First-principles data

At the DFT (r2SCAN) level, monoclinic In4Sr3Ge2 (space group C2/m) shows a DOS within ~0.2 eV of EF of 0.204 states/eV per atom.
According to DFT (PBEsol), a (110) slab of tetragonal AlMn2Si (space group P4/mmm) (6.1 Å film) has a calculated bandgap energy of 0.0 eV.
At the DFT (r2SCAN) level, a thin film exposing the (100) face of GaAu4Hf (about 7 Å thick ({110} on the underlying tetragonal axes), with Ni for the outermost Au) (remark: doubtful) shows a DOS within ~0.2 eV of EF of 0.663 states/eV per atom.
At the SOGGA11 level, the neutral Ga vacancy (Vac_Ga) in tetragonal Ga4V2Mg (space group I4/mmm) (28-atom cell) shows a DOS within ~0.4 eV of EF of 0.624 states/eV per atom.
At the DFT (PBEsol) level, a (001) slab of B1 plutonium monoantimonide (6.2 Å film) shows a mean nearest-neighbor separation of 3.093 Å, a separation of the film's two opposite outermost atomic planes of 3.578 Å and a min. internuclear distance of 3.093 Å.
According to DFT (r2SCAN), monoclinic RuFeTa6 (space group C2/m) has a DOS within ~0.4 eV of EF of 0.638 states/eV per atom.
At the r²SCAN+rVV10 level, Ir4In3Sn3 (space group P2/m) shows a DOS within ~0.4 eV of EF of 0.335 states/eV per atom.
At the mBEEF level, Nb substituting for Ru in Ru2Al3 (space group I4/mmm) (1 in 10) shows a DOS within ~0.4 eV of EF of 0.284 states/eV per atom.
At the PBEsol+DMFT level, NbS (space group P3m1) shows a largest paramagnetic-state d-shell local moment at long times of 0.111 Bohr magnetons and a largest instantaneous d-shell magnetic moment of 1.714 Bohr magnetons.
According to N12, rhombohedral BiSn3LiTe5 (space group R3m) (remark: doubtful: it includes the strain energy of another functional's geometry) has a formation energy from the elements of -0.3 eV/atom.
According to optB88-vdW, monoclinic NaSbSeS (space group P2/m) (remark: doubtful) has a hole effective mass mh* harmonically averaged over directions of 0.880 m_e.
According to GAM, trigonal CrMo2S2Se4 (space group P3m1) (remark: doubtful: the moment doesn't fit the electron count, so bands are partly filled on this k-mesh) has a total magnetic moment per cell of 8.126 Bohr magnetons and a largest on-site spin moment of 2.694 Bohr magnetons.
According to DFT (PBEsol), the (0001) surface of ilmenite-type ZnSnO3 (space group R-3) (14.0 Å film) has an EA of 5.1 eV.
According to hybrid DFT (HSE06), orthorhombic Ga5N3SeS2 (space group Pmm2) (remark: doubtful: it includes the strain energy of another functional's geometry) has a formation energy from the elements of -0.5 eV/atom.
At the hybrid DFT (HSE06) level, As incorporated on the P sublattice (AsP) (site 3 of 4) in triclinic PtSi4P4 (space group P1) (12.5% As) shows a calculated largest Eg near the Fermi energy of 0.395 eV and a calculated occupied-unoccupied gap of 0.395 eV.
According to DFT (LDA), I incorporated on the Se sublattice (ISe) in trigonal Zn5CdSeTe5 (space group P3m1) (1 in 4) (remark: doubtful) has a total magnetic moment per cell of 0.000 Bohr magnetons and a largest on-site spin moment of 0.000 Bohr magnetons.